When the (001) surface of Co (space group Fm-3m) (13.9 Å film) is calculated with r²SCAN (remark: doubtful: it includes the strain energy of another functional's geometry), the surface formation energy is 2.5 J/m². When Co (Fm-3m) is measured, the mean surface energy is 1.95 J/m² (solid at melting point).
When selenium-site phosphorus (site 1 of 3) in Cd₈S₄Se₃Te (space group Pm) (1-in-6 replacement) is calculated with GGA-PBE, the cell parameter a is 7.494 Å, the b-axis lattice constant is 4.250 Å, the lattice constant c is 14.40 Å, the ⟨d⟩ from the doped site to its 4 NNs is 2.520 Å and the relative variation of the volume per atom is -1.047 %.